At the DFT (r2SCAN) level, Sn3Pd12Co (P4/mmm, #123) shows a ⟨q_Bader⟩(Co) of 0.61 e, a ⟨q_Bader⟩(Pd) of -0.27 e and a ⟨q_Bader⟩(Sn) of 0.88 e.
At the DFT (r2SCAN) level, ZrYbRbF7 (Cmcm, #63) shows a ⟨q_Bader⟩(Rb) of 0.93 e, a ⟨q_Bader⟩(Yb) of 1.81 e, a ⟨q_Bader⟩(Zr) of 2.81 e and a ⟨q_Bader⟩(F) of -0.79 e.
According to DFT (r2SCAN), RbSbB2O6 (Pmn2_1, #31) has a ⟨q_Bader⟩(Rb) of 0.90 e, a ⟨q_Bader⟩(Sb) of 3.27 e, a ⟨q_Bader⟩(B) of 2.43 e and a ⟨q_Bader⟩(O) of -1.50 e.
At the DFT (r2SCAN) level, Al3Au2RhHf3 (P-62m, #189) shows a ⟨q_Bader⟩(Hf) of 1.72 e, a ⟨q_Bader⟩(Rh) of -3.70 e, a ⟨q_Bader⟩(Au) of -3.02 e and a ⟨q_Bader⟩(Al) of 1.53 e.
According to r²SCAN+rVV10, Bi (elemental bismuth) (Cmcm, #63) has a ⟨q_Bader⟩(Bi) of 0.00 e.
At the DFT (r2SCAN) level, ZnErAsO (P4/nmm, #129) shows a ⟨q_Bader⟩(Er) of 2.11 e, a ⟨q_Bader⟩(Zn) of 0.51 e, a ⟨q_Bader⟩(As) of -1.21 e and a ⟨q_Bader⟩(O) of -1.41 e.
At the r²SCAN+rVV10 level, TcFr2Br6 (Fm-3m, #225) shows a ⟨q_Bader⟩(Fr) of 0.86 e, a ⟨q_Bader⟩(Tc) of 1.43 e and a ⟨q_Bader⟩(Br) of -0.53 e.
At the r²SCAN+rVV10 level, PaCs4O4 (C2/m, #12) shows a ⟨q_Bader⟩(Cs) of 0.65 e, a ⟨q_Bader⟩(Pa) of 2.84 e and a ⟨q_Bader⟩(O) of -1.32 e.
At the DFT (r2SCAN) level, RbTlH4P2O8 (P2_1, #4) shows a ⟨q_Bader⟩(Rb) of 0.91 e, a ⟨q_Bader⟩(Tl) of 0.86 e, a ⟨q_Bader⟩(H) of 0.67 e, a ⟨q_Bader⟩(P) of 3.87 e and a ⟨q_Bader⟩(O) of -1.52 e.
At the DFT (r2SCAN) level, Rb6Hg3F14 (P3) shows a ⟨q_Bader⟩(Rb) of 0.92 e, a ⟨q_Bader⟩(Hg) of 1.40 e and a ⟨q_Bader⟩(F) of -0.69 e.
According to DFT (r2SCAN), AlLa3Ge (C2/m, #12) has a ⟨q_Bader⟩(La) of 0.99 e, a ⟨q_Bader⟩(Al) of -1.15 e and a ⟨q_Bader⟩(Ge) of -1.83 e.
At the DFT (r2SCAN) level, ZnNi2Hf (Fm-3m, #225) shows a ⟨q_Bader⟩(Hf) of 1.58 e, a ⟨q_Bader⟩(Ni) of -0.78 e and a ⟨q_Bader⟩(Zn) of -0.02 e.
At the DFT (r2SCAN) level, Sn2Ni5Ba (Immm, #71) shows a ⟨q_Bader⟩(Ba) of 1.15 e, a ⟨q_Bader⟩(Ni) of -0.28 e and a ⟨q_Bader⟩(Sn) of 0.12 e.
At the DFT (r2SCAN) level, Sc2MgRh4In (P4/mmm) shows a ⟨q_Bader⟩(Sc) of 1.59 e, a ⟨q_Bader⟩(Mg) of 1.58 e, a ⟨q_Bader⟩(Rh) of -1.30 e and a ⟨q_Bader⟩(In) of 0.44 e.
According to r²SCAN+U, CrAg3F7 (Cmmm, #65) has a ⟨q_Bader⟩(Ag) of 0.98 e, a ⟨q_Bader⟩(Cr) of 2.08 e and a ⟨q_Bader⟩(F) of -0.72 e.
According to DFT (r2SCAN), Ga3ZnCa3 (C2/m, #12) has a ⟨q_Bader⟩(Ca) of 1.35 e, a ⟨q_Bader⟩(Zn) of -0.53 e and a ⟨q_Bader⟩(Ga) of -1.17 e.
According to DFT (r2SCAN), VNb4Si3 (I4/mcm, #140) has a ⟨q_Bader⟩(Nb) of 0.78 e, a ⟨q_Bader⟩(V) of 0.73 e and a ⟨q_Bader⟩(Si) of -1.28 e.
At the DFT (r2SCAN) level, Al3Ga4Zn2 (P3m1, #156) shows a ⟨q_Bader⟩(Zn) of -0.15 e, a ⟨q_Bader⟩(Ga) of -0.19 e and a ⟨q_Bader⟩(Al) of 0.35 e.
According to r²SCAN+rVV10, Rb2SiTe3 (P-1, #2) has a ⟨q_Bader⟩(Rb) of 0.80 e, a ⟨q_Bader⟩(Si) of 0.95 e and a ⟨q_Bader⟩(Te) of -0.85 e.
According to r²SCAN+rVV10, Al2AgRbCl8 (P-3, #147) has a ⟨q_Bader⟩(Rb) of 0.89 e, a ⟨q_Bader⟩(Ag) of 0.66 e, a ⟨q_Bader⟩(Al) of 2.46 e and a ⟨q_Bader⟩(Cl) of -0.81 e.
At the DFT (r2SCAN) level, SrRuO3 (monostrontium ruthenate) (C2/m, #12) shows a ⟨q_Bader⟩(Sr) of 1.61 e, a ⟨q_Bader⟩(Ru) of 1.67 e and a ⟨q_Bader⟩(O) of -1.09 e.
According to r²SCAN+rVV10, GaScNa2Br6 (R3, #146) has a ⟨q_Bader⟩(Na) of 0.88 e, a ⟨q_Bader⟩(Sc) of 1.93 e, a ⟨q_Bader⟩(Ga) of 0.69 e and a ⟨q_Bader⟩(Br) of -0.73 e.
At the r²SCAN+U level, BaDy2NiO5 (Immm) shows a ⟨q_Bader⟩(Ba) of 1.55 e, a ⟨q_Bader⟩(Dy) of 2.13 e, a ⟨q_Bader⟩(Ni) of 1.25 e and a ⟨q_Bader⟩(O) of -1.41 e.
At the r²SCAN+rVV10 level, Cs3GeTe3 (C2/c, #15) shows a ⟨q_Bader⟩(Cs) of 0.76 e, a ⟨q_Bader⟩(Ge) of 0.38 e and a ⟨q_Bader⟩(Te) of -0.89 e.
At the DFT (r2SCAN) level, Pd2Ni2Co3 (C2/m, #12) shows a ⟨q_Bader⟩(Co) of 0.19 e, a ⟨q_Bader⟩(Ni) of 0.03 e and a ⟨q_Bader⟩(Pd) of -0.32 e.
At the DFT (r2SCAN) level, Li2PtH6 (lithium hexahydridoplatinate(IV)) (Fm-3m, #225) shows a ⟨q_Bader⟩(Li) of 0.91 e, a ⟨q_Bader⟩(Pt) of -0.17 e and a ⟨q_Bader⟩(H) of -0.28 e.
According to r²SCAN+rVV10, Ta5Te8 (C2/m, #12) has a ⟨q_Bader⟩(Ta) of 1.15 e and a ⟨q_Bader⟩(Te) of -0.72 e.
At the DFT (r2SCAN) level, La3PdAl3Ge2 (P-62m) shows a ⟨q_Bader⟩(La) of 1.36 e, a ⟨q_Bader⟩(Pd) of -2.11 e, a ⟨q_Bader⟩(Al) of 0.44 e and a ⟨q_Bader⟩(Ge) of -1.65 e.
At the DFT (r2SCAN) level, MgTi3Pd12 (P4/mmm) shows a ⟨q_Bader⟩(Mg) of 1.60 e, a ⟨q_Bader⟩(Ti) of 1.59 e and a ⟨q_Bader⟩(Pd) of -0.53 e.
According to r²SCAN+rVV10, Sn2TlLiI6 (R3, #146) has a ⟨q_Bader⟩(Li) of 0.91 e, a ⟨q_Bader⟩(Tl) of 0.59 e, a ⟨q_Bader⟩(Sn) of 0.98 e and a ⟨q_Bader⟩(I) of -0.58 e.
At the DFT (r2SCAN) level, WBa3N4 (Pnma, #62) shows a ⟨q_Bader⟩(Ba) of 1.41 e, a ⟨q_Bader⟩(W) of 2.27 e and a ⟨q_Bader⟩(N) of -1.63 e.
According to DFT (r2SCAN), K2OsO2Cl4 (I4/mmm) has a ⟨q_Bader⟩(K) of 0.88 e, a ⟨q_Bader⟩(Os) of 2.13 e, a ⟨q_Bader⟩(O) of -0.81 e and a ⟨q_Bader⟩(Cl) of -0.57 e.